DFT results

Compound	Space group	Case	Functional	Remark	Result
Al2SiO5	Pnnm	Cd substituting for Al (5-fold site), 1 in 8	LDA	-	total spin magnetic moment of the cell 0.995 μ_B; largest local spin magnetic moment μ_spin 0.170 μ_B
Sr4Ti3O10	I4/mmm	Ga substituting for Ti (site 2 of 2), 16.7% Ga	GAM	doubtful: the moment doesn't fit the electron count, so bands are partly filled on this k-mesh	total spin magnetic moment of the cell 0.860 μ_B; largest local spin magnetic moment μ_spin 0.093 μ_B
tetragonal Cs2AgF5	P4/mmm	neutral Ag vacancy defect, 32-atom supercell	PBEsol	doubtful: the cell isn't fully relaxed	total spin magnetic moment of the cell 0.333 μ_B; largest local spin magnetic moment μ_spin 0.368 μ_B
hexagonal Zr5FeSb3	P63/mcm	Bi dopant on a Sb site, substituted fraction x = 1/12	BEEF-vdW	doubtful: the cell may not be fully relaxed	total spin magnetic moment of the cell 4.185 μ_B; largest local spin magnetic moment μ_spin 1.320 μ_B
ilmenite-type zinc metastannate	-	Na dopant on a Zn site, substituted fraction x = 1/8	BEEF-vdW	-	total spin magnetic moment of the cell 0.999 μ_B; largest local spin magnetic moment μ_spin 0.043 μ_B
stannite Cu2HgSiTe4	I-42m	W substituting for Hg, 1 in 4	r2SCAN	doubtful: the moment doesn't fit the electron count, so bands are partly filled on this k-mesh	total spin magnetic moment of the cell 1.852 μ_B; largest local spin magnetic moment μ_spin 1.087 μ_B
TiSiC2	P-4m2	P substituting for C, 12.5% P	SOGGA	doubtful	total spin magnetic moment of the cell 0.125 μ_B; largest local spin magnetic moment μ_spin 0.023 μ_B
trigonal TiSnS2Se2	P3m1	P dopant on a Se site (site 3 of 4), substituted fraction x = 1/16	optB86b-vdW	doubtful: the moment doesn't fit the electron count, so bands are partly filled on this k-mesh	total spin magnetic moment of the cell 0.705 μ_B; largest local spin magnetic moment μ_spin 0.097 μ_B
rhombohedral SrLaAsSe	R3m	Bi dopant on a Se site, substituted fraction x = 1/7	HLE17	doubtful	total spin magnetic moment of the cell 0.997 μ_B
triclinic barium pyrovanadate (Ba2V2O7)	P-1	Ti dopant on a vanadium site (5-fold site), substituted fraction x = 1/8	PBEsol	-	total spin magnetic moment of the cell 1 μ_B
magnesium metasilicate post-perovskite	Cmcm	Co dopant on a Mg site, substituted fraction x = 1/6	PBEsol	-	total spin magnetic moment of the cell 2.999 μ_B; largest local spin magnetic moment μ_spin 2.517 μ_B
Na4FeO3	Cc	neutral O vacancy (site 1 of 3), 32-atom cell	r2SCAN	-	total spin magnetic moment of the cell 16 μ_B; largest local spin magnetic moment μ_spin 3.328 μ_B
ramsdellite titanium dioxide	Pnma	As dopant on an O site (site 1 of 2), substituted fraction x = 1/16	r2SCAN-L	-	total spin magnetic moment of the cell 1 μ_B; largest local spin magnetic moment μ_spin 0.345 μ_B
trigonal BaIrPtO6	P312	neutral O vacancy defect, 27-atom supercell	OFR2	doubtful: the moment doesn't fit the electron count, so bands are partly filled on this k-mesh	total spin magnetic moment of the cell 5.65 μ_B; largest local spin magnetic moment μ_spin 1.151 μ_B
monoclinic ordered Cd0.8Hg0.2S0.6Te0.4	Cm	Sb dopant on a Te site (site 1 of 2), substituted fraction x = 1/6	PBEsol	doubtful	total spin magnetic moment of the cell 0.111 μ_B; largest local spin magnetic moment μ_spin 0.027 μ_B
monoclinic CsC2N5	C2/c	Al dopant on a C site (2-fold site), substituted fraction x = 1/8	r2SCAN	-	total spin magnetic moment of the cell 1 μ_B; largest local spin magnetic moment μ_spin 0.653 μ_B
Mg3HgZn2S6	Cm	Au substituting for Mg (site 2 of 3), 1 in 9	r2SCAN+D4	-	total spin magnetic moment of the cell 1 μ_B; largest local spin magnetic moment μ_spin 0.278 μ_B
tetragonal AgCd2AlS4	I-42m	Hg dopant on an Al site, substituted fraction x = 1/4	r2SCAN	doubtful: the moment doesn't fit the electron count, so bands are partly filled on this k-mesh	total spin magnetic moment of the cell 0.745 μ_B; largest local spin magnetic moment μ_spin 0.085 μ_B
K2MgC2O6	R-3m	Ga substituting for Mg, 1 in 4	r2SCAN+D4	-	total spin magnetic moment of the cell 1 μ_B; largest local spin magnetic moment μ_spin 0.356 μ_B
β-gallium selenide	-	Na dopant on a Se site, substituted fraction x = 1/16	LDA	doubtful: the moment doesn't fit the electron count, so bands are partly filled on this k-mesh	total spin magnetic moment of the cell 0.622 μ_B; largest local spin magnetic moment μ_spin 0.046 μ_B
orthorhombic AgCu2PS4	Pmn21	C dopant on a S site (site 1 of 3), substituted fraction x = 1/16	r2SCAN	-	total spin magnetic moment of the cell 1.994 μ_B; largest local spin magnetic moment μ_spin 0.417 μ_B
TeOSe	P21/m	P substituting for Se, 1 in 8	mTASK	-	total spin magnetic moment of the cell 0.997 μ_B; largest local spin magnetic moment μ_spin 0.405 μ_B
rhombohedral CoSnF6	R-3	Cu dopant on a Co site, substituted fraction x = 1/4	r2SCAN+rVV10	-	total spin magnetic moment of the cell 10 μ_B; largest local spin magnetic moment μ_spin 2.743 μ_B
cubic Ba2ZrSnO6	Fm-3m	As dopant on an O site, substituted fraction x = 1/24	WC	-	total spin magnetic moment of the cell 1 μ_B; largest local spin magnetic moment μ_spin 0.505 μ_B
triclinic InSe3	P1	Bi dopant on a Se site (site 6 of 6), Bi doping level: 2.78%	HLE16	-	total spin magnetic moment of the cell 0.999 μ_B; largest local spin magnetic moment μ_spin 0.511 μ_B
trigonal BaSr2Ti3O9	P-3m1	neutral O vacancy defect (site 2 of 2), 30-atom supercell	PBEsol	doubtful: the moment doesn't fit the electron count, so bands are partly filled on this k-mesh	total spin magnetic moment of the cell 0.567 μ_B; largest local spin magnetic moment μ_spin 0.070 μ_B
monoclinic FrHClBr	Pm	neutral Fr vacancy defect, 32-atom supercell	PBEsol	-	total spin magnetic moment of the cell 1 μ_B; largest local spin magnetic moment μ_spin 0.072 μ_B
trigonal ordered Hf0.6Zr0.4S0.2Se1.8	P3m1	Sb dopant on a Se site (site 1 of 9), substituted fraction x = 1/36	r2SCAN	doubtful: the moment doesn't fit the electron count, so bands are partly filled on this k-mesh	total spin magnetic moment of the cell 0.556 μ_B; largest local spin magnetic moment μ_spin 0.194 μ_B
Sc3InAl4N8	Pm	O substituting for N (site 3 of 8), 4.17% O	v2-sregTM	-	total spin magnetic moment of the cell 0.902 μ_B; largest local spin magnetic moment μ_spin 0.216 μ_B
cubic beryllium telluride (BeTe)	F-43m	Co dopant on a Be site, substituted fraction x = 1/16	r2SCAN	-	total spin magnetic moment of the cell 3 μ_B; largest local spin magnetic moment μ_spin 2.332 μ_B
mcbirneyite (copper(II) orthovanadate)	-	Ir dopant on a vanadium site, substituted fraction x = 1/4	r2SCAN	-	total spin magnetic moment of the cell 5.968 μ_B; largest local spin magnetic moment μ_spin 0.690 μ_B
MgCdSTe	R3m	Mn substituting for Cd (next to 1 S and 3 Te), 1 in 8	WC	-	total spin magnetic moment of the cell 5 μ_B; largest local spin magnetic moment μ_spin 4.525 μ_B